Simulation summary

According to r2SCAN+rVV10, BaAg2InTe4 [I-42m] has a cell volume per atom of 32.5 Å³/atom. At the DFT (r2SCAN) level, Ca₂IrCu intermetallic [Amm2] shows an optical reflectivity R at 450 nm of 44 %, an optical reflectivity R at 550 nm of 50 %, an optical reflectivity R at 633 nm of 53 % and an optical reflectivity R at 650 nm of 52 %. At the DFT (r2SCAN) level, Ca₂Ni₉Ga intermetallic [Cmmm] shows a volume dependence of the magnetic moment, ∂ln m/∂ln V of 1.73 and a bulk modulus (K) of 134 GPa. At the r2SCAN+rVV10 level, La3PdN [P2/m] shows a La 5d PDOS at EF (states/eV/La atom) of 0.61, a La 4f PDOS at EF (states/eV/La atom) of 0.058, a Pd 4d PDOS at EF (states/eV/Pd atom) of 0.13 and a N 2p PDOS at EF (states/eV/N atom) of 0.077.